When the first-order saddle point along the gas-phase abstraction path from YCl3 + CH3 to YCl2 + CH3Cl (reaction path with 2S+1 = 2) is calculated with ωB97X-D3(BJ), the breaking Y–Cl bond length is 2.55 Å, the MBO(Y–Cl) for the breaking bond is 0.76, the C···Cl separation in the nascent bond is 1.95 Å and the MBO of the forming C–Cl bond is 0.65.